compound  space group  case  theory  remark  highest Γ-point phonon frequency [cm⁻¹]
AlGaN₂  R3m  -1.6% (0001) biaxial strain  GGA-PBEsol  without LO-TO splitting  793
KCd₂InSe₄  I4̄2m  (001) in-plane biaxial strain of +3%, no out-of-plane cell relaxation  HSE  doubtful: it relaxed to a cell whose proportions differ from the given one's by over 8%; without LO-TO splitting  197
MgScPdIn  F-43m  -  HSE  without LO-TO splitting  236
Ag3AuTe2  R32  -  r²SCAN  without LO-TO splitting  196
Ca₄Fe  Pm3̄m  -  r²SCAN  without LO-TO splitting  222
CaScZn4  Pmmm  -1% biaxial strain in the (001) plane  r²SCAN  without LO-TO splitting  241
HfTiTe₆  Pm  -  rVV10  without LO-TO splitting  234
GaB₂NP₂  P3m1  -  GGA-PBEsol  without LO-TO splitting  919
Mo₃WN₂  Pmm2  +1% [001] uniaxial strain  HSE  without LO-TO splitting  609
MgZn₂S₃  Pmn2₁  -  r²SCAN  without LO-TO splitting  381
W₄Mo₃  R3m  -  MACE-MPA-0 (machine-learned potential)  without LO-TO splitting  228
LaTiTaO6  P-31c  +1% biaxial strain in the (0001) plane, other dimensions held  r²SCAN  without LO-TO splitting  742
MgPb2Se3  P-3m1  -  GGA-PBEsol  without LO-TO splitting  226
HfPt₂Cu  I4/mmm  -  GGA-PBEsol  without LO-TO splitting  177
SnPtS₄  P2/m  -  GGA-PBEsol  without LO-TO splitting  372
Ruddlesden-Popper Sr₃Fe₂O₆  -  shear strain of +4.5% between the [001] and [110] directions  rigid-ion Morse (force field)  not the ground state; without LO-TO splitting  644
SrAgZnGa  R3m  -  PET-OMat-S (machine-learned potential)  without LO-TO splitting  176
YZn₄Ag  F4̄3m  -  PET-OMat-S (machine-learned potential)  without LO-TO splitting  228
Ir₄Sb₄TeSe₃  R3  -  HSE  without LO-TO splitting  241
PbNb₂O₆  C2/m  +3% (001) biaxial strain  MACE-MPA-0 (machine-learned potential)  without LO-TO splitting  798
RbY₂InS₄  P6̄m2  -  r²SCAN  without LO-TO splitting  311
Si3Ge7  R3m  -1% biaxial strain in the (0001) plane  Tersoff (force field)  without LO-TO splitting  509
A15 V₃Sn  Pm3̄n  -  PET-MAD-S 1.6 (machine-learned potential)  without LO-TO splitting  262
CaCu₄In  F4̄3m  -1.5% [001] uniaxial strain  PET-OMat-S (machine-learned potential)  without LO-TO splitting  246